## AlCl3 adsorbed on α-cristobalite SiO2(101) with 4.9 Si-H per nm², coverage 0.61 per nm², intact
r²SCAN+rVV10 results
E_def,surf: 0.36 eV
molecular deformation energy on adsorption: 0.41 eV
interaction term of the adsorption energy, with adsorbate and surface in their deformed geometries: -1.73 eV
Ec^nl contribution to E_ads: -0.30 eV
change in zero-point energy upon adsorption: 0.03 eV
harmonic wavenumber of the highest-frequency adsorbate mode: 566 1/cm